## H-capped silicon (100)-(2×1) surface, one H on each atom of the dimers, reaction Si-H* + aniline → Si-NHPh* + H2, 1.18 nm² cell
r2SCAN+rVV10 results
H-H distance at the transition state (a bond that the reaction forms): 1.48 Å
N-Si distance at the transition state (a bond that the reaction forms): 1.92 Å
Si-H distance at the transition state (a bond that the reaction breaks): 2.23 Å
N-H distance at the transition state (a bond that the reaction breaks): 1.08 Å
lower bound on the transition state's imaginary frequency: 374 cm-1

## aqueous oxidation of the Si-H bond of SiH(SiH3)2-H (a cluster model of silicon) by H2O2 with F⁻, 3 further explicit waters, etchant at 1 mol/L, its parts already together, multistep oxidation
LC-ωPBE-D3(BJ)/SMD//B3LYP-D4 results
remark: this method missed its lab check
Gibbs energy of the reactant complex relative to the separated reactants (25 °C): 20.5 kJ/mol
Gibbs energy of the first transition state relative to the separated reactants (Si-F forms, 25 °C): 66.1 kJ/mol
Gibbs energy of the intermediate relative to the separated reactants (adduct, 25 °C): 60.9 kJ/mol
Gibbs energy of the second transition state relative to the separated reactants (H-O forms, Si-H breaks, O-O breaks and H transfer, 25 °C): 148.9 kJ/mol
Gibbs energy of the product complex relative to the separated reactants (25 °C): -387.8 kJ/mol

## monoclinic HfO<sub>2</sub>, space group P21/c, doped with magnesium (3.12% of cation sites) and containing 1.56% compensating oxygen vacancies, clamped to the polar phase's (111) plane at -2% biaxial strain, in its own lowest orientation, one quasi-random Hf31MgO63 cell
r2SCAN+rVV10 results
remark: not checked against measurements; the monoclinic phase is strongly distorted
shortest edge of the pseudocubic cell: 5.016 Å
middle edge of the pseudocubic cell: 5.138 Å
longest edge of the pseudocubic cell: 5.331 Å

## isolated Cu atom on substrate-free 1T-SnS<sub>2</sub> single layer with a cross-layer S vacancy pair on nearest-neighbour top and bottom sites, where it lands
r2SCAN+rVV10 results
Bader charge of Cu: 0.40 e
Hirshfeld moment of Cu: 0.20 μB
net spin moment: 1 μB
shortest Cu-S distance: 2.13 Å
shortest Cu-Sn distance: 2.52 Å